{"formula": "α-Al₂O₃", "sg": "R3̄c", "case": "zinc–carbon complex (Zn(Al)–C(Al)), charge +3, spin 3/2, about C3 symmetry, nucleus: O with 4 Al at 1.83 to 2.04 Å, 2.72 Å from the atom with the most spin, mean of 3 alike", "xc": "HSE06", "remark": "a state with opposed spins is lower; the ground state is unsure", "Fermi contact hyperfine coupling a_iso of ¹⁷O [MHz]": -1.14, "axial component of the ¹⁷O hyperfine tensor, (A∥ − A_iso)/2 [MHz]": -1.47, "e²qQ/h for ¹⁷O [MHz]": 1.74, "quadrupole asymmetry parameter": 0.46, "spin density integrated over the atom's Voronoi cell [electrons]": 0.025, "spin-up minus spin-down s occupation in the atom's PAW sphere [electrons]": 0.001}
{"formula": "m-HfO₂", "case": "tungsten–scandium complex (W(Hf)–Sc(Hf)), charge -1, spin 1, about C1 symmetry, nucleus: O with 2 Hf at 2.04 to 2.10 Å and 1 W at 2.06 Å, 2.06 Å from the atom with the most spin", "xc": "DD-PBE0 on HSE06 geometries", "Fermi contact hyperfine coupling a_iso of ¹⁷O [MHz]": 2.22, "axial component of the ¹⁷O hyperfine tensor, (A∥ − A_iso)/2 [MHz]": -2.98, "e²qQ/h for ¹⁷O [MHz]": -2.86, "spin density integrated over the atom's Voronoi cell [electrons]": 0.085}
{"formula": "monoclinic ZrO₂", "case": "ruthenium-on-zirconium substitution, charge 0, spin 1, about C1 symmetry, nucleus: O with 1 Ru at 2.06 Å and 3 Zr at 2.18 to 2.31 Å, 2.06 Å from the atom with the most spin", "xc": "HSE06", "Fermi contact hyperfine coupling a_iso of ¹⁷O [MHz]": -5.63, "axial component of the ¹⁷O hyperfine tensor, (A∥ − A_iso)/2 [MHz]": 3.52, "e²qQ/h for ¹⁷O [MHz]": -2.73, "quadrupole asymmetry parameter": 0.21, "spin density integrated over the atom's Voronoi cell [electrons]": 0.074, "spin-up minus spin-down s occupation in the atom's PAW sphere [electrons]": 0.002}